Simulation summary

## gas-phase oxidative addition Pt(acac)2 + H2O → PtH(acac)2(OH), acac: acetylacetonate
transition-state theory with Eckart tunneling on PBE0-D3(BJ)//ωB97X-D3(BJ) results
remark: the same calculation in ωB97M-V missed its lab check on rates; may be far slower at low pressure
decadic logarithm of the reaction rate constant in cm³ per molecule per second at 100 °C in the high-pressure limit: -40.1
decadic logarithm of the reaction rate constant in cm³ per molecule per second at 200 °C in the high-pressure limit: -34.4
decadic logarithm of the reaction rate constant in cm³ per molecule per second at 300 °C in the high-pressure limit: -30.6
decadic logarithm of the reaction rate constant in cm³ per molecule per second at 400 °C in the high-pressure limit: -27.9

## gas-phase abstraction MoO2(acac)2 + H → MoO2(CH3C(O)CHC(CH2)O)(acac) + H2, acac: acetylacetonate
transition-state theory with Eckart tunneling on PBE0-D3(BJ)//ωB97X-D3(BJ) results
remark: not checked against measurements
decadic logarithm of the reaction rate constant in cm³ per molecule per second at 100 °C in the high-pressure limit: -12.9
decadic logarithm of the reaction rate constant in cm³ per molecule per second at 200 °C in the high-pressure limit: -12.5
decadic logarithm of the reaction rate constant in cm³ per molecule per second at 300 °C in the high-pressure limit: -12.2
decadic logarithm of the reaction rate constant in cm³ per molecule per second at 400 °C in the high-pressure limit: -11.9

## gas-phase reaction C6H5NH2 + SiF(OSiH3)3 → HF + Si(OSiH3)3(NHC6H5), second reactant: a molecular model of a fluoride; surface modeled: silica
transition-state theory with Eckart tunneling on PW6B95-D3(BJ)//ωB97X-D3(BJ) results
remark: not checked against measurements
decadic logarithm of the reaction rate constant in cm³ per molecule per second at 100 °C in the high-pressure limit: -30.8
decadic logarithm of the reaction rate constant in cm³ per molecule per second at 200 °C in the high-pressure limit: -28.0
decadic logarithm of the reaction rate constant in cm³ per molecule per second at 300 °C in the high-pressure limit: -26.1
decadic logarithm of the reaction rate constant in cm³ per molecule per second at 400 °C in the high-pressure limit: -24.7

## gas-phase reaction CH3CH2OH + Si(NH2)4 → NH3 + Si(NH2)3(OCH2CH3), second reactant: a molecular model of an amino group; surface modeled: silicon nitride
transition-state theory with Eckart tunneling on ωB97M-V//ωB97X-D3(BJ) results
remark: not checked against measurements
decadic logarithm of the reaction rate constant in cm³ per molecule per second at 100 °C in the high-pressure limit: -23.8
decadic logarithm of the reaction rate constant in cm³ per molecule per second at 200 °C in the high-pressure limit: -22.0
decadic logarithm of the reaction rate constant in cm³ per molecule per second at 300 °C in the high-pressure limit: -20.7
decadic logarithm of the reaction rate constant in cm³ per molecule per second at 400 °C in the high-pressure limit: -19.8

## gas-phase ligand exchange Rh(acac)(cod) + Zn(C2H5)2 → Rh(C2H5)(cod) + Zn(C2H5)(acac), acac: acetylacetonate, cod: 1,5-cyclooctadiene
transition-state theory with Eckart tunneling on ωB97M-V//ωB97X-D3(BJ) results
remark: not checked against measurements; part of the path wasn't followed, so the barrier may be higher
decadic logarithm of the reaction rate constant in cm³ per molecule per second at 100 °C in the high-pressure limit: -18.7
decadic logarithm of the reaction rate constant in cm³ per molecule per second at 200 °C in the high-pressure limit: -18.2
decadic logarithm of the reaction rate constant in cm³ per molecule per second at 300 °C in the high-pressure limit: -17.9
decadic logarithm of the reaction rate constant in cm³ per molecule per second at 400 °C in the high-pressure limit: -17.7

## gas-phase reaction Si(OCH3)3(CH2CH2CH3) + SiF(OSiH3)3 → SiF(OCH3)2(CH2CH2CH3) + Si(OCH3)(OSiH3)3, second reactant: a molecular model of a fluoride; surface modeled: silica
transition-state theory with Eckart tunneling on PW6B95-D3(BJ)//ωB97X-D3(BJ) results
remark: not checked against measurements; part of the path wasn't followed, so the barrier may be higher
decadic logarithm of the reaction rate constant in cm³ per molecule per second at 100 °C in the high-pressure limit: -26.4
decadic logarithm of the reaction rate constant in cm³ per molecule per second at 200 °C in the high-pressure limit: -24.6
decadic logarithm of the reaction rate constant in cm³ per molecule per second at 300 °C in the high-pressure limit: -23.4
decadic logarithm of the reaction rate constant in cm³ per molecule per second at 400 °C in the high-pressure limit: -22.4

## gas-phase oxygen atom transfer reaction MoOCl3 + CO → MoCl3 + CO2
transition-state theory with Eckart tunneling on ωB97M-V//ωB97X-D3(BJ) results
remark: this method missed its lab check on rates; needs a change of spin, so may be far slower
log10 k (100 °C, doublet channel, high-pressure limit, k in cm³ molecule⁻¹ s⁻¹): -35.3
log10 k (200 °C, doublet channel, high-pressure limit, k in cm³ molecule⁻¹ s⁻¹): -30.9
log10 k (300 °C, doublet channel, high-pressure limit, k in cm³ molecule⁻¹ s⁻¹): -28.0
log10 k (400 °C, doublet channel, high-pressure limit, k in cm³ molecule⁻¹ s⁻¹): -25.9

## gas-phase abstraction reaction of Cl atoms with SiHCl3 to give SiCl3 and HCl
transition-state theory with Eckart tunneling on PW6B95-D3(BJ)//ωB97X-D3(BJ) results
remark: overstated, as the saddle lies below the reactants
decadic logarithm of the reaction rate constant in cm³ per molecule per second at 100 °C in the high-pressure limit: -10.8
decadic logarithm of the reaction rate constant in cm³ per molecule per second at 200 °C in the high-pressure limit: -10.9
decadic logarithm of the reaction rate constant in cm³ per molecule per second at 300 °C in the high-pressure limit: -10.9
decadic logarithm of the reaction rate constant in cm³ per molecule per second at 400 °C in the high-pressure limit: -11.0

## gas-phase oxidative addition Pt(CH3)2(cod) + CH4 → PtH(CH3)3(cod), cod: 1,5-cyclooctadiene
transition-state theory with Eckart tunneling on ωB97M-V//ωB97X-D3(BJ) results
remark: this method missed its lab check on rates; may be far slower at low pressure
decadic logarithm of the reaction rate constant in cm³ per molecule per second at 100 °C in the high-pressure limit: -42.5
decadic logarithm of the reaction rate constant in cm³ per molecule per second at 200 °C in the high-pressure limit: -36.4
decadic logarithm of the reaction rate constant in cm³ per molecule per second at 300 °C in the high-pressure limit: -32.4
decadic logarithm of the reaction rate constant in cm³ per molecule per second at 400 °C in the high-pressure limit: -29.5

## gas-phase protolysis Ru(EtCp)(dmpd) + CH3OH → Ru(CH3O)(EtCp) + Hdmpd, Hdmpd: 2,4-dimethyl-1,3-pentadiene, dmpd: 2,4-dimethylpentadienyl
transition-state theory with Eckart tunneling on r2SCAN-D4//ωB97X-D3(BJ) results
remark: the same calculation in ωB97M-V missed its lab check on rates
decadic logarithm of the reaction rate constant in cm³ per molecule per second at 100 °C in the high-pressure limit: -29.0
decadic logarithm of the reaction rate constant in cm³ per molecule per second at 200 °C in the high-pressure limit: -24.2
decadic logarithm of the reaction rate constant in cm³ per molecule per second at 300 °C in the high-pressure limit: -21.1
decadic logarithm of the reaction rate constant in cm³ per molecule per second at 400 °C in the high-pressure limit: -19.3

## MoO2Cl2 + SiH2I2 → MoO2ClI + SiH2ClI (gas-phase ligand exchange)
transition-state theory with Eckart tunneling on PW6B95-D3(BJ)//ωB97X-D3(BJ) results
remark: not checked against measurements
decadic logarithm of the reaction rate constant in cm³ per molecule per second at 100 °C in the high-pressure limit: -27.3
decadic logarithm of the reaction rate constant in cm³ per molecule per second at 200 °C in the high-pressure limit: -24.8
decadic logarithm of the reaction rate constant in cm³ per molecule per second at 300 °C in the high-pressure limit: -23.1
decadic logarithm of the reaction rate constant in cm³ per molecule per second at 400 °C in the high-pressure limit: -21.9

## the gas-phase silylation SiCl(CH3)3 + SiH4 → CH3SiCl(CH3)SiH3 + CH4
transition-state theory with Eckart tunneling on ωB97M-V//ωB97X-D3(BJ) results
remark: not checked against measurements
decadic logarithm of the reaction rate constant in cm³ per molecule per second at 100 °C in the high-pressure limit: -57.2
decadic logarithm of the reaction rate constant in cm³ per molecule per second at 200 °C in the high-pressure limit: -48.0
decadic logarithm of the reaction rate constant in cm³ per molecule per second at 300 °C in the high-pressure limit: -42.0
decadic logarithm of the reaction rate constant in cm³ per molecule per second at 400 °C in the high-pressure limit: -37.6